DFT results

According to r²SCAN, Cu2MgLa2 [P4/mbm, no. 127] has an electrical resistivity along the a axis at 300 K of 81 μΩ cm and a resistivity ρc at T = 300 K of 76 μΩ cm. According to r²SCAN, Pr2Ni2In [P4/mbm] has an electrical resistivity along the a axis at 300 K of 58 μΩ cm and a resistivity ρc at T = 300 K of 38 μΩ cm. According to r²SCAN, WRu3 [P-6m2] has an electrical resistivity along the a axis at 300 K of 17 μΩ cm and a resistivity ρc at T = 300 K of 23 μΩ cm. According to r²SCAN, CuNiSb2 [P-3m1, no. 164] has an electrical resistivity along the a axis at 300 K of 7.9 μΩ cm and a resistivity ρc at T = 300 K of 14 μΩ cm. At the r²SCAN level, Sc3Se4 [Cmmm, no. 65] shows an electrical resistivity along the a axis at 300 K of 29 μΩ cm, a ρ (I ∥ b) at 300 K of 27 μΩ cm and a resistivity ρc at T = 300 K of 28 μΩ cm. At the r²SCAN level, ZnRu2Sc3 [P4/mmm, no. 123] shows an electrical resistivity along the a axis at 300 K of 11 μΩ cm and a resistivity ρc at T = 300 K of 12 μΩ cm. According to PBEsol + spin-orbit coupling, SnIn2Ni3 [P6/mmm, no. 191] has an electrical resistivity along the a axis at 300 K of 20 μΩ cm and a resistivity ρc at T = 300 K of 4.9 μΩ cm. At the r²SCAN level, LaRu2GeN [Cmcm] shows an electrical resistivity along the a axis at 300 K of 60 μΩ cm, a ρ (I ∥ b) at 300 K of 31 μΩ cm and a resistivity ρc at T = 300 K of 32 μΩ cm.